Computed values

Task: estimate the r2SCAN result for PuZrN2Te (P21/m).
Answer: net magnetization 0.8 μB/atom

Q: What does r2SCAN give for Am2O2(SO4) (C2/c)?
A: The net magnetization is 1.3 μB/atom.

Task: estimate the r2SCAN+U+rVV10 result for KBiMnBr6 (P-31c).
Answer: net magnetization 0.0 μB/atom

Task: estimate the r2SCAN+U result for Cs2RbVF6 (R-3m).
Answer: net magnetization 0.2 μB/atom

Task: estimate the r2SCAN result for TaMn2Pt (P4/mmm).
Answer: net magnetization 1.2 μB/atom

Task: estimate the r2SCAN+rVV10 result for Rb2PuBr2Cl4 (C2/m).
Answer: net magnetization 0.0 μB/atom

Q: What does r2SCAN give for HfV2Pd9 (P4/mmm)?
A: The net magnetization is 0.0 μB/atom.

Q: What does r2SCAN+U+rVV10 give for (NH4)2Cu3(PO3F)4 (P21/c)?
A: The net magnetization is 0.0 μB/atom.